Simulation summary

Q: What does r²SCAN + T-matrix and Boltzmann transport give for an As_Si center in β-SiC (+1 charge state, 1 × 10²⁰ defects per cm³, excluding phonon scattering by free carriers) (remark: this method missed its lab check on dopants that give free carriers; may not be converged in the phonon mesh)?
A: The LTC at 300 K with the defect modelled solely by its mass difference ΔM is 264 W/(m·K).